Calculated properties

formula, space group, functional, result
tetragonal intermetallic Zr2AuIn, I4/mmm, r²SCAN, nearest neighbours (Zr–Au) 3.07 Å; nearest neighbours (Zr–In) 3.07 Å
CaLa2Zn, P4/mmm, r²SCAN, permittivity at 633 nm (ε1) -8.3; permittivity at 633 nm (ε2) 14